r2SCAN+rVV10 predicts that TiSe₂ (space group P-31m) (element: Mg) has a mean binding energy of Mg in the voids of 2.35 eV, a mean voltage on filling with Mg of 1.18 V, a swelling on filling with Mg of 6.5 % and an energy above rivals once filled with Mg of 98 meV per atom.